DFT results

Crystal & Space group & Theory & Remark & Formation energy [eV/atom] \\
\hline
LaPb₃Se₄ & Cmmm & MS-B86bl & doubtful: it includes the strain energy of another functional's geometry & -0.83 \\